We ran GGA-PBEsol on Hg2Zn3S2Te3 (space group Imm2, No. 44) (remark: without LO-TO splitting) and found that its ω_max(Γ) is 267 cm⁻¹. We ran PET-MAD-S 1.6 (machine-learned potential) on InGaSTe (space group Pmn21, No. 31) (remark: doubtful: it relaxed to a cell whose proportions differ from the given one's by over 8%) and found that its K0 is 20 GPa. We ran HSE06+D3(BJ) on N2S3O2 (space group C2/c, No. 15) and found that its calculated direct band gap is 2.546 eV. We ran GGA-PBEsol on FeCoNi2 (space group P4/mmm, No. 123) and found that its magnetic moment per atom is 1.37 μ_B/atom. We ran r2SCAN+D3(BJ)-ATM on LaSc2Zn (space group P4/mmm, No. 123) and found that its electronic DOS in a window of about ±0.2 eV centered on the Fermi energy is 1.181 states/eV per atom. We ran HSE06 hybrid DFT on tetragonal YNbO4 (space group I41/a) (remark: doubtful: it includes the strain energy of another functional's geometry) and found that its formation enthalpy is -3.37 eV atom⁻¹. When PdP2S6 (space group Pmna, No. 53) is calculated with GGA-PBEsol, the formation enthalpy is -0.22 eV atom⁻¹. We ran GGA-PBEsol on HfSnO4 (space group C2/c, No. 15) (-0.75% (100) biaxial strain) and found that its calculated direct band gap is 3.331 eV. When MgCd2AsClI2 (space group Pm, No. 6) is calculated with r2SCAN meta-GGA, the calculated direct band gap is 1.485 eV. When Al8Sb5As3 (space group R3, No. 146) is calculated with PET-OMAD-S+D3(BJ) (machine-learned potential), the cell volume per atom is 23.3 A^3/atom. We ran GGA-PBEsol on Cs2KTl3I6 (space group Cm, No. 8) and found that its K0 is 13 GPa. We ran r2SCAN meta-GGA on NbRuBi (space group F-43m, No. 216) and found that its reciprocal of the direction-averaged inverse hole effective mass is 0.637 m0. When WAuSe4 (space group P2/m) is calculated with SevenNet-0 (machine-learned potential) (remark: doubtful: it relaxed to a cell whose proportions differ from the given one's by over 8%), the arithmetic mean of the Voigt and Reuss shear moduli is 10.43 GPa, the Young's modulus (Voigt–Reuss–Hill average) is 27.17 GPa, the highest Γ-point phonon frequency of the simulation cell is 201.2 cm⁻¹, the polycrystalline Poisson's ratio ν (Hill average) is 0.303, the longitudinal acoustic velocity (polycrystalline average) is 2.127 km s⁻¹ and the polycrystalline transverse sound velocity is 1.132 km s⁻¹. We ran GGA-PBEsol on zircon-type ZrSiO4 (+4.5% (110) biaxial strain) and found that its ε(0) is 15.5. Experimentally, unstrained ZrSiO4 (zircon, I41/amd) has a static permittivity of 12 (ceramic, approximate value). When La2NiGa (space group R3m) is calculated with HSE06 hybrid DFT (remark: doubtful: it relaxed to a cell whose proportions differ from the given one's by over 8%), the formation enthalpy is -0.44 eV atom⁻¹. When Al3PAs2 (space group P3m1) (at 1.5 GPa) is calculated with r2SCAN meta-GGA (remark: without LO-TO splitting), the ω_max(Γ) is 444 cm⁻¹.